Computed values

Q: What does ωB97M-V with measured sublimation enthalpies give for the reaction MoO2(acac)2(g) + 1/4 O2(g) → Mo(s) + 7/2 CH3CHO(g) + 3 CO(g) (acac: acetylacetonate) (remark: this method missed its lab check)?
A: The reaction enthalpy at 298 K is 2.66 eV.

Q: What does ωB97M(2) with measured sublimation enthalpies give for the reaction Ru(CH3)Cp(CO)2(g) + chd(g) → Ru(s) + C6H6(g) + CpH(g) + 2 CO(g) + CH4(g) (chd: 1,3-cyclohexadiene) (remark: the same calculation in ωB97M-V missed its lab check)?
A: The reaction enthalpy at 298 K is 0.51 eV.

Task: estimate the ωB97M(2) with measured sublimation enthalpies result for the reaction Ir(EtCp)(cod)(g) + 15/2 N2H4(g) → Ir(s) + 15 HCN(g) + 18 H2(g) (cod: 1,5-cyclooctadiene) (remark: the same calculation in ωB97M-V missed its lab check).
Answer: reaction enthalpy at 298 K 12.94 eV

Task: estimate the ωB97M(2) with measured sublimation enthalpies result for the reaction Rh(EtCp)(chd)(g) + 2 HCHO(g) → Rh(s) + C6H6(g) + 7/2 C2H2(g) + 2 CO(g) + 4 H2(g) (chd: 1,3-cyclohexadiene) (remark: the same calculation in ωB97M-V missed its lab check).
Answer: reaction enthalpy at 298 K 7.83 eV